Simulation summary

Q: What does DFT (LDA) give for Fe3Co2Ni (space group P4/mmm, no. 123) (remark: doubtful: it includes the strain energy of another functional's geometry)?
A: The formation enthalpy is 0.10 eV/atom.

Task: estimate the DFT (LDA) result for Mg2Cd3Sn3O8 (space group P4mm, no. 99) (remark: doubtful: it includes the strain energy of another functional's geometry).
Answer: formation enthalpy -1.47 eV/atom

Q: What does DFT-PBEsol give for NaLiBa6N2 (space group P-6m2, no. 187)?
A: The formation enthalpy is -0.31 eV/atom.

Task: estimate the SevenNet-l3i5 (machine-learned potential) result for CdSb2TiS6 (space group R3, no. 146).
Answer: formation enthalpy -0.59 eV/atom

Q: What does DFT-PBE give for NdNiGa (space group Pnma, no. 62)?
A: The formation enthalpy is -0.56 eV/atom.

Task: estimate the PBE+U result for AgFe11O17 (space group Cm, no. 8).
Answer: formation enthalpy -1.58 eV/atom

Q: What does DFT (LDA) give for ordered Sb2S1.5Te1.5 (space group C2/m, no. 12)?
A: The formation enthalpy is -0.20 eV/atom.

Task: estimate the MACE-MPA-0+D3(BJ) (machine-learned potential) result for ordered SnS1.5Se0.5 (space group P3m1, no. 156).
Answer: formation enthalpy -0.51 eV/atom

Task: estimate the DFT-r2SCAN result for Al2Rh (space group P4/mmm, no. 123) (remark: doubtful: it includes the strain energy of another functional's geometry).
Answer: formation enthalpy -0.75 eV/atom

Q: What does DFT-PBEsol give for ordered Al0.5Ga0.5P (space group P4/mmm, no. 123)?
A: The formation enthalpy is -0.21 eV/atom.

Q: What does SevenNet-0+D3(BJ) (machine-learned potential) give for PbLa2ZrO6 (space group P21/c, no. 14)?
A: The formation enthalpy is -2.94 eV/atom.

Q: What does rev-vdW-DF2 give for AlBNP (space group Pmm2, no. 25)?
A: The formation enthalpy is 0.15 eV/atom.